Computed values

formula	system	functional	C–H distance in the transition state, breaking bond [Å]	absolute value of the transition-state imaginary frequency, frozen slab [cm⁻¹]	net Bader charge of the adsorbate at the transition state [e]	ZPVE correction to the forward barrier height [eV]
reaction Me-amd* → CH3NC(CH3)NCH2* + H* on Ru(10-11)	Me-amd: N,N'-dimethylacetamidinate	rev-vdW-DF2	1.46	885	-0.68	-0.16